Simulation summary

Compound  Symmetry  Method  Average volume per atom [Å^3/atom]
CrB-type scandium monosilicide  Cmcm  OFR2  18
bromine monochloride (BrCl)  Cmcm  rVV10  28